At the AM05 level, Fe2Pt3Ni3 in P-4m2 shows a theoretical band gap of 0.00 eV.
According to DFT-r2SCAN, ordered Si0.5Ge0.5O2 in P21/c has a theoretical band gap of 3.90 eV.